Simulation summary

Crystal, Space group, System, Functional, Volume [Å³ per atom]
NixZn1−xO (x = 0.625), "Fm-3m, no. 225", random substitutional alloy, r²SCAN+U, 9